Calculated properties

rhombohedral Mg₂Mn₃O₈ (#166), temperature: 300; Boltzmann equation in PET-OMat, on a structure that the potential relaxed and DFT didn't; share of the lattice thermal conductivity that is tunnelling between modes at 300 K by the Boltzmann equation in a learned potential 2.07 %; share of the heat-carrying phonons' scattering that is by four-phonon collisions at 300 K by the Boltzmann equation in a learned potential 3.9 %; free path beyond which half of the heat is carried at 300 K by the Boltzmann equation in a learned potential 59.0 nm; lattice thermal conductivity along a at 300 K by the Boltzmann equation in a learned potential 21.91 W/(m K); lattice thermal conductivity along b at 300 K by the Boltzmann equation in a learned potential 21.91 W/(m K); lattice thermal conductivity along c at 300 K by the Boltzmann equation in a learned potential 13.47 W/(m K)